When the gas-phase dissociation WO2F⁻ → WO2⁻ + F is calculated with ωB97M-V//ωB97X-D3(BJ) (remark: not checked against measurements), the ΔE_diss(0 K) is 6.67 eV.